At the r2SCAN+rVV10 level, P42/nmc HfO2(100) on R-3m SrZrN2(10-14) shows an interfacial work of separation of 2.03 J m-2, a minimum distance across the interface d_min of 2.15 Å and an interface dipole potential of 1.33 eV.
According to r2SCAN+rVV10, Mg(0001) (P63/mmc) deposited on AcH2(111) (Fm-3m) has an interfacial work of separation of 1.04 J m-2, a minimum distance across the interface d_min of 2.43 Å and a work function difference (Mg minus AcH2) of 1.55 eV.
According to HSE06 + spin-orbit coupling, the Ge/Si0.71875Ge0.15625Sn0.125 heterojunction grown on Si0.1875Ge0.8125(110) has a conduction band offset of Si0.71875Ge0.15625Sn0.125 with respect to Ge of -0.260 eV, a valence band offset of Ge with respect to Si0.71875Ge0.15625Sn0.125 of 0.417 eV, a computed band gap E_g of Ge of 0.662 eV and a computed band gap E_g of Si0.71875Ge0.15625Sn0.125 of 0.819 eV.
At the r2SCAN+rVV10 level, Fd-3m Ti2C(100) on Fm-3m Au(100), fit 4 shows an interfacial work of separation of 3.73 J m-2, a minimum distance across the interface d_min of 2.23 Å and a work function difference (Ti2C minus Au) of -0.950 eV.
At the r2SCAN+rVV10 level, Fm-3m Cs2ZrCl6(110) on Pn-3m Cu2O(110) shows an interfacial work of separation of 0.384 J m-2, a minimum distance across the interface d_min of 2.15 Å and an interface dipole potential of -0.469 eV.
At the r2SCAN+rVV10 with HSE06 band edges level, a SrTiO3(110) (Pm-3m)/La2Si2O7(011) (P21/c) stack shows a valence band offset of SrTiO3 with respect to La2Si2O7 of -0.165 eV and a conduction band offset of SrTiO3 with respect to La2Si2O7 of -3.78 eV.
At the r2SCAN+rVV10 with HSE06 band edges level, the Ta6S(10-1) (C2/c)/HfZrO4(001) (P-1) [baddeleyite (001)] contact (remark: this method failed a lab check: a barrier's change between two metals on one substrate) shows an n-type barrier height of 1.25 eV and a p-type barrier height of 4.12 eV.
At the r2SCAN+rVV10 level, Sm2O2S(0001) (P-3m1) deposited on HfSiO4(100) (I41/amd) shows an interfacial work of separation of 1.51 J m-2, a minimum distance across the interface d_min of 2.00 Å and an interface dipole potential of -1.32 eV.
At the r2SCAN+rVV10 level, YMg(100) (Pm-3m) deposited on Co(100) (Fm-3m) shows an interfacial work of separation of 2.88 J m-2, a minimum distance across the interface d_min of 2.57 Å and a work function difference (YMg minus Co) of -1.46 eV.
At the r2SCAN+rVV10 with HSE06 band edges level, a BAsO4(100) (I-4)/InSb(100) (F-43m) stack, lattice match 2 shows a valence band offset of BAsO4 with respect to InSb of -5.44 eV and a conduction band offset of BAsO4 with respect to InSb of 1.21 eV.
According to r2SCAN+rVV10, BeTe(111)B (F-43m) deposited on BaS3(101) (P-421m) has an interfacial work of separation of 0.721 J m-2, a minimum distance across the interface d_min of 2.01 Å and an interface dipole potential of 1.98 eV.
At the r2SCAN+rVV10 with HSE06 band edges level, a Ba2PCl(0001) (R-3m)/CuAlS2(103) (I-42d) stack shows a valence band offset of Ba2PCl with respect to CuAlS2 of 1.40 eV and a conduction band offset of Ba2PCl with respect to CuAlS2 of 0.0753 eV.
At the r2SCAN+rVV10 with HSE06 band edges level, a WO3(001) (P4/nmm)/Ca2ZnN2(001) (I4/mmm) stack shows a valence band offset of WO3 with respect to Ca2ZnN2 of -2.11 eV and a conduction band offset of WO3 with respect to Ca2ZnN2 of -2.04 eV.
According to r2SCAN+rVV10, SiS2(010) (Ibam) deposited on Sr3Sn2O7(100) (Cmcm), lattice match 2 has an interfacial work of separation of 0.272 J m-2, a minimum distance across the interface d_min of 3.26 Å and an interface dipole potential of -0.152 eV.
At the r2SCAN+rVV10 level, P-3m1 Ag2F(01-11) on Cmce Ba2PdF6(100) shows a minimum distance across the interface d_min of 2.28 Å and an interface dipole potential of -0.843 eV.
At the r2SCAN+rVV10 with HSE06 band edges level, Fm-3m RbH(100) on Fm-3m SrS(100), fit 2 shows a valence band offset of RbH with respect to SrS of -0.872 eV and a conduction band offset of RbH with respect to SrS of -0.387 eV.
At the r2SCAN+rVV10 level, R-3m RbSmSe2(10-11) on Pnma BaCO3(001) shows an interfacial work of separation of 0.434 J m-2, a minimum distance across the interface d_min of 2.62 Å and an interface dipole potential of 0.196 eV.
At the r2SCAN+rVV10 level, the Mo(110)/MoN(10−10) interface shows an interfacial work of separation of 4.04 J m-2, a W_ad (capped at 2γ_metal) of 4.04 J m-2, a contact angle of 78.6 degrees and a vertical distance across the interface of 1.62 Å.
According to r2SCAN+rVV10, P63/mmc Re(10-11) on I41/amd ZrSiO4(110) has a minimum distance across the interface d_min of 2.03 Å and an interface dipole potential of 0.556 eV.
According to r2SCAN+rVV10 with HSE06 band edges, a CaMg2As2(10-11) (P-3m1)/CsPbBr3(010) (Pnma) stack has a valence band offset of CaMg2As2 with respect to CsPbBr3 of 0.901 eV and a conduction band offset of CaMg2As2 with respect to CsPbBr3 of 1.08 eV.
At the r2SCAN+rVV10 level, Pd3Te2(010) (Cmcm) deposited on PdS2(001) (Pbca) shows a minimum distance across the interface d_min of 2.35 Å and an interface dipole potential of -0.0250 eV.
Experiment gives NaNbO3 (Pbcm) a bulk modulus of 157.5 GPa (298 K). At the r²SCAN level, T2-phase NaNbO3 shows a compression modulus of 147 GPa.
At the r2SCAN+rVV10 with HSE06 band edges level, an YPtSb(110) (F-43m)/SnO2(110) (P42/mnm) stack, lattice match 3 shows a valence band offset of YPtSb with respect to SnO2 of 3.40 eV and a conduction band offset of YPtSb with respect to SnO2 of 1.19 eV.
At the r2SCAN+rVV10 level, tetragonal ScV2Ga4 (space group I4/mmm) shows an interfacial adhesion work with MgO(001) computed using r2SCAN+rVV10 of 0.94 J m-2.